Computed values

YCu9Si2 [I41/amd]
functional: r2SCAN
mean Bader basin volume (Y): 15.1 Å³
mean Bader basin volume (Cu): 12.8 Å³
mean Bader basin volume (Si): 13.5 Å³

Li6GeI8 [Fm-3m]
functional: r2SCAN+rVV10
calculated least direct gap: 3.16 eV
calculated band gap with spin-orbit coupling: 2.78 eV

MnScO3 [P21/c]
functional: r2SCAN+U
magnetic moment: 0.80 μB/atom

CsUBr6 [R-3m]
functional: r2SCAN+U
distance to the next valence band of its spin: 0.28 eV